Compound  Case  Method  Remark  Core-level C 1s binding-energy shift (relative to C bonded to 3 H and C in gaseous Hf(MeCp)2Me(OMe)) [eV]
amorphous Al2O3 with 7.2 OH per nm²  C atom (bonded to 3 H and C; one of 2 alike) of intact adsorbed Hf(MeCp)2Me(OMe), coverage 0.45 per nm²  HSE06 ΔSCF on r²SCAN+rVV10 geometries  not checked against measurements; one small patch, and a learned potential made the glass; the surface is metastable, as it has a lower form; a bond of the surface opens  -0.46